1. CsRbO2 (space group Imm2): MACE-MPA-0 (machine-learned potential) minimum optical phonon frequency ω_min at the Γ point (imaginary modes negative) 75.75 1/cm
2. BaMn2PAs (space group I4mm): HSE (remark: doubtful: it relaxed to a cell whose proportions differ from the given one's by over 8%; without LO-TO splitting) highest phonon wavenumber at q = 0 (without LO–TO splitting) 258 1/cm
3. Ga2Na2O2SSe (space group #6), -2% (001) biaxial strain: GW (G0W0@PBE) computed band gap 3.99 eV
4. Sc3Cu2Zn (space group P4/mmm), -1% uniaxial strain along [110]: r²SCAN average lateral strain 0.275 %